First-principles data

[HISS] wurtzite GaN in P63mc, Ca on Ga's site next to Cd on Ga's site, net spin 1 μB at charge -1 and 0 μB at charge -2, in a metastable form at charge -2 (remark: the pair isn't bound at some charges; such values missed their lab check): vertical emission energy if radiative (electron capture at charge -1) = 1.66 eV, vertical photoionization energy (electron release from charge -2) = 2.96 eV, vertical emission energy if radiative (hole capture at charge -2) = 1.10 eV, vertical photoionization energy (hole release from charge -1) = 2.40 eV
[DFT (LDA)] cubic rocksalt (B1) AlN with zinc and tin substituting 4.17% and 4.17% of the cations, respectively, stress-free, one quasi-random Al44Zn2Sn2N48 cell (remark: the same calculation in r2SCAN+rVV10 missed its lab check): energy relative to the wurtzite phase = 264.4 meV per formula unit
[PBEsol on HSE06 geometries] m-ZrO2, N_O-Y_Zr associate, charge +1, spin 1/2, on the O site with 3 Zr at a mean 2.09 Å, about C1 symmetry, nucleus: O with 3 Zr at 2.07 to 2.12 Å, 2.71 Å from the atom with the most spin: isotropic ¹⁷O hyperfine coupling a = -8.38 MHz, axial ¹⁷O hyperfine coupling b (A∥ = a + 2b) = -5.91 MHz, quadrupole coupling eQVzz/h of ¹⁷O = -0.84 MHz, net spin on the atom (in its Voronoi cell) = 0.037 electrons
[DFT-r2SCAN] intergranular diffusion of P along the Σ9 (221)[1-10] symmetric tilt boundary in fcc Rh (remark: this method missed its lab check; may depend on the cell's width): migration barrier of the P interstitial or interstitialcy (along [11-4]) = 3.10 eV